DFT results

| crystal | symmetry | method | result |
|---|---|---|---|
| Sn2TeS3 | C2/m | r2SCAN+rVV10 | band gap pressure coefficient -63.1 meV/GPa; calculated volume deformation potential of the band gap aV 1.44 eV; calculated change in the smallest direct energy gap per unit volumetric strain 0.40 eV; inverse volume compressibility 22.8 GPa |
| KCoAu3(CN)6 | P312 | r2SCAN | band gap pressure coefficient -66.8 meV/GPa; calculated volume deformation potential of the band gap aV 1.20 eV; calculated change in the smallest direct energy gap per unit volumetric strain 0.73 eV; logarithmic volume derivative of the magnetic moment -0.01; inverse volume compressibility 17.9 GPa |
| Mg6Bi2AsN | Fm-3m | r2SCAN | band gap pressure coefficient 91.8 meV/GPa; calculated volume deformation potential of the band gap aV -5.72 eV; calculated change in the smallest direct energy gap per unit volumetric strain -5.72 eV; inverse volume compressibility 62.3 GPa |
| MgMnAu2O6 | C2/c | r2SCAN+U | band gap pressure coefficient -3.4 meV/GPa; calculated volume deformation potential of the band gap aV 0.27 eV; calculated change in the smallest direct energy gap per unit volumetric strain 0.19 eV; logarithmic volume derivative of the magnetic moment 0.21; inverse volume compressibility 78.6 GPa |
| Mg3MoO6 | R3 | r2SCAN | band gap pressure coefficient 7.5 meV/GPa; calculated volume deformation potential of the band gap aV -1.13 eV; calculated change in the smallest direct energy gap per unit volumetric strain -1.21 eV; inverse volume compressibility 150 GPa |
| Ba2InSbTe5 | Pnma | r2SCAN+rVV10 | band gap pressure coefficient -5.1 meV/GPa; calculated volume deformation potential of the band gap aV 0.17 eV; calculated change in the smallest direct energy gap per unit volumetric strain 0.01 eV; inverse volume compressibility 32.5 GPa |
| Ca3Ni2Si4O14 | C2/c | r2SCAN+U | band gap pressure coefficient 36.7 meV/GPa; calculated volume deformation potential of the band gap aV -3.86 eV; calculated change in the smallest direct energy gap per unit volumetric strain -4.16 eV; logarithmic volume derivative of the magnetic moment 0.56; inverse volume compressibility 105 GPa |
| Ta2Sb2S7 | Imm2 | r2SCAN+rVV10 | band gap pressure coefficient -38.8 meV/GPa; calculated volume deformation potential of the band gap aV 0.55 eV; calculated change in the smallest direct energy gap per unit volumetric strain 0.39 eV; inverse volume compressibility 14.2 GPa |
| Ti2Fe2CoIrAl2 | P-4m2 | r2SCAN | band gap pressure coefficient -0.5 meV/GPa; calculated volume deformation potential of the band gap aV 0.11 eV; calculated change in the smallest direct energy gap per unit volumetric strain 0.06 eV; inverse volume compressibility 218 GPa |
| cubic perovskite BaZrS3 | - | r2SCAN+rVV10 | band gap pressure coefficient -18.2 meV/GPa; calculated volume deformation potential of the band gap aV 1.46 eV; calculated change in the smallest direct energy gap per unit volumetric strain 2.07 eV; inverse volume compressibility 80.3 GPa |
| Sr3Ga3Ge2TaO14 | P321 | r2SCAN | band gap pressure coefficient 47.1 meV/GPa; calculated volume deformation potential of the band gap aV -4.77 eV; calculated change in the smallest direct energy gap per unit volumetric strain -4.22 eV; inverse volume compressibility 101 GPa |
| CrSnF4 | C2/c | r2SCAN+U | band gap pressure coefficient 78.9 meV/GPa; calculated volume deformation potential of the band gap aV -2.37 eV; calculated change in the smallest direct energy gap per unit volumetric strain -2.36 eV; logarithmic volume derivative of the magnetic moment 0.01; inverse volume compressibility 30.0 GPa |